Simulation summary

formula & space group & method & result \\
\hline
tetragonal Zr$_2$TiO$_6$ & P4$_2$/mnm, #136 & HSE06 hybrid DFT & calculated least direct gap 4.32 eV; calculated band gap with spin-orbit coupling 4.24 eV; density 5.06 g/cm³; energy above competing phases 65 meV/atom \\
tetragonal Cr$_3$Os$_2$Ag$_2$ & I4/mmm, #139 & r2SCAN meta-GGA & formation energy 0.2 eV per atom \\